Formula	Space group	Theory	Remark	Result
V6WPt	I4/mmm	MACE-MPA-0 (machine-learned potential)	-	G_VRH 79.08 GPa; aggregate Young's modulus Y (VRH) 213.6 GPa; elastic modulus C11 335.7 GPa; elastic modulus C12 186.7 GPa; elastic modulus C13 186.7 GPa; elastic modulus C33 354.6 GPa
PbCdSn2Se4	P2/m	PET-OMAD-S (machine-learned potential)	-	bulk modulus B_0 55 GPa
ZrSeH2	R3m	r2SCAN	doubtful	m_e* 0.36 m₀
Ta6C5	C2/m	PBEsol	-	mean density of states in a window of roughly ±0.4 eV centred on E_F 0.315 states/eV per atom